First-principles data

With PBEsol, we obtain for NiAs-type scandium monotelluride a resistivity ρ at 300 K of 45.9 micro-ohm cm.

With r2SCAN, we obtain for PtCoSi (F-43m) a resistivity ρ at 300 K of 4.0 micro-ohm cm.

With PBEsol, we obtain for Hf2BSe (R3m) a resistivity ρ at 300 K of 32.0 micro-ohm cm.

With PBEsol, we obtain for Mg2ZrCu (P4/mmm) a resistivity ρ at 300 K of 24.0 micro-ohm cm.

Calculations on LaAg5 (P6/mmm) with PBEsol yield a resistivity ρ at 300 K of 21.8 micro-ohm cm.

Calculations on ZnPtSb (F-43m) with r2SCAN yield a resistivity ρ at 300 K of 12.5 micro-ohm cm.

With PBEsol, we obtain for NbW2MoB4 (Amm2) a resistivity ρ at 300 K of 14.4 micro-ohm cm.

With PBEsol, we obtain for PtAu (P-3m1) a resistivity ρ at 300 K of 11.4 micro-ohm cm. As measured, Au0.5Pt0.5 (alloy) has a resistivity of 43.5 μΩ cm (quenched single-phase solid solution, approximate maximum near 50% Au).